{"formula": "Zr2S3Te", "sg": "P3m1", "case": "+1% biaxial strain in the (0001) plane", "xc": "LDA (VWN)", "density of states within about 0.2 eV of the Fermi level [states/eV per atom]": 0.255}
{"formula": "Ni2PdPt", "sg": "P4/mmm, tetragonal", "xc": "EAM (force field)", "elastic constant C44 [GPa]": 88.70, "Poisson's ratio (Hill average)": 0.373, "longitudinal speed of sound in a polycrystal [km/s]": 4.462, "transverse speed of sound in a polycrystal [km/s]": 2.008, "elastic Debye temperature [K]": 288.5}